Simulation summary

r2SCAN meta-GGA run on UHfN2 in P42/mmc finished: largest site-resolved magnetic moment = 1.35 μB, volume magnetization μ0M = 0.40 T, absolute value of the spin polarization at EF = 40 %, energy of the lowest non-ferromagnetic order relative to the ferromagnetic state = 25 meV per magnetic atom